DFT results

r²SCAN gives the S_Si^{0} defect in a sheet of SiS (supercell of 48 atoms, under silicon-rich conditions) a ΔEf of 3.7 eV.